reaction Ir(EtCp)(chd)* → Ir(cyclo[CH2CHCHCHCHCH])(EtCp)* + H* on Ir(111) precovered with 3.7 NH per nm², 1.61 nm² cell, chd: 1,3-cyclohexadiene
functional: RPBE//rev-vdW-DF2
remark: the layer has a lower arrangement that the search missed; the search may have missed a lower arrangement of the layer; the reactant is unbound in this method, so this means little
ETS − EIS, with the adsorbed reactant as initial state: 1.29 eV

bare (-111) surface of monoclinic HfO₂, surface O atom (bonded to 3 Hf, and to Hf of the adsorbate; 0.3 Å below the adsorbate-free surface's top heavy atom) beside intact adsorbed HfI4, at a coverage of 0.76/nm²
functional: r2SCAN ΔSCF on r2SCAN+rVV10 geometries
remark: its lab check passed, but had no case like this
O 1s binding energy (referenced to the vacuum level of the adsorbate-free surface, calibrated to one measured line): 535.49 eV
O 1s BE shift from the substrate signal: 0.01 eV
initial-state term of ΔEB(O 1s) relative to the substrate line: 0.13 eV
final-state contribution to the O 1s core-level shift relative to the substrate peak: -0.12 eV

zinc-blende GaAs, Ga-As pair (Ga_As–As_Ga), charge +1, spin 1/2, about Cs symmetry, nucleus: Ga with 3 As at 2.43 to 2.48 Å and 1 Ga at 2.49 Å, 2.49 Å from the atom with the most spin, mean of 2 alike
functional: DD-PBE0 on HSE06 geometries
remark: probably depends on the cell's size; sensitive to the k-mesh; the isotropic part lacks core polarization
A_iso(⁶⁹Ga): 173 MHz
dipolar hyperfine coupling T(⁶⁹Ga) (A∥ = A_iso + 2T): 33.6 MHz

low quartz (SiO₂), vacancy-C pair (V_O–C_Si), M_tot = 0 μ_B at q = 0, M_tot = 1 μ_B at q = -1, metastable state at q = -1
functional: HISS
remark: such values missed their lab check
Franck–Condon energy EFC in final charge state 0, from the ground-state geometry of initial charge state -1: 2.23 eV
Huang-Rhys parameter for charge state 0, from the relaxed geometry of charge state -1: 77
accepting-mode phonon energy ħΩ for charge state 0, along the 0/-1 configuration coordinate: 26 meV
accepting-mode phonon energy ħΩ for charge state -1, along the 0/-1 configuration coordinate: 27 meV
spectral width of the emission at T = 0 K (h⁺ capture, initial q = -1): 0.67 eV

amorphous In-Ga-O with In:Ga = 1:5, Ga atom (bonded to 5 O; to 4 O without the defect; 3.91 Å from the defect) at interstitial H (charge -1; as a hydroxyl; nearest metals Ga at 2.5 Å, In at 2.7 Å, Ga at 2.7 Å, Ga at 2.9 Å and Ga at 2.9 Å)
functional: DFT (r2SCAN)
remark: not checked against measurements; a learned potential made the glass; metals trap two of the electrons, and in HSE06 such forms are almost never as stable as charge +1; without the cell's charged background, about 0.2 eV higher per unit of positive charge; with the core hole its sign may differ
initial-state Ga 1s core-level shift (CLS) from the mean Ga binding energy in the defect-free film: 0.26 eV
change in the atom's initial-state Ga 1s binding energy on introducing the defect: 0.11 eV

amorphous hydrogenated silicon carbide (a-SiC:H) containing 42 at.% hydrogen (Si₄₀C₄₄H₆₀ model), reaction Si-C + HCl → Si-Cl + H-C of one molecule with one Si-C bond, site picked for a low product: 1.89 Å bond, attacked Si coordinated by 4 C, leaving C coordinated by 1 H and 3 Si at 84°, 113°, 116° to the bond
functional: PBE0-D3(BJ) on r2SCAN+rVV10 geometries
remark: the glass is a bond-switching model
calculated Γ-point band gap of the cell before the molecule is introduced: 4.57 eV
calculated cell bandgap at the Γ point with the molecule adjacent, prior to reaction: 4.55 eV
calculated electronic gap of the cell at k = 0 in the transition state (TS): 4.52 eV
calculated zone-center band gap of the reacted supercell: 4.63 eV

SiH₃(ads) on Mo(110) with an initial acetylacetonate coverage of 2.3 per nm², 1.75 nm² cell, acac: acetylacetonate
functional: optB88-vdW//rev-vdW-DF2
remark: the same calculation in rev-vdW-DF2 missed its lab check on clean surfaces; the layer has a lower arrangement that the search missed; the clean surface's cell may differ in width
adsorption energy relative to that on the clean surface (positive = destabilized): 0.29 eV

RhSi [Pnma], freestanding 0.46-nm-thick (010)-oriented thin film, thickness of 3 atomic planes
functional: PBEsol on rescaled r2SCAN geometries
remark: this method missed its lab check on elements' work functions
Φ: 4.95 eV

V_O with 2 added H near the a-HfO₂/a-SiO₂ interface, z = 1.2 Å into amorphous HfO₂, with z = 0 at interface 1
functional: hybrid DFT (HSE06)
remark: one site in one model
total spin moment in charge state +2: 0.00 Bohr magnetons

Mg replacing Cu at the coincidence-site interface joining the Al-terminated (001) face of θ-CuAl₂ to the (001) face of TiN, 1 solute per 0.72 nm², 1:4 surface unit cell match, twist angle 0°, TiN strain 0.3% and 0.3%
functional: DFT-PBEsol
remark: not checked against measurements; an idealized interface, with no sites tried inside the TiN
ΔE_seg for the lowest-energy segregation site, bulk CuAl₂ substitutional reference (negative = attractive): 0.13 eV

gaseous MoCpCl3
functional: PW6B95-D3(BJ)//ωB97X-D3(BJ)
remark: the singlet is spin-contaminated, so the true gap may be twice this
ES − ET: 27.9 kJ mol⁻¹

HfF₄ surface with (-111) orientation, reaction Hf* + 4 F* + Zn(C2H5)2(g) → Hf vacancy + HfF3(C2H5)(g) + ZnF(C2H5)(g) at a top Hf atom (originally bonded to 6 F), 1.78 nm² slab cell
functional: ωB97M-V//r2SCAN+rVV10
remark: r2SCAN+rVV10 missed its lab check on which materials etch
net reaction energy per atom removed: 3.99 eV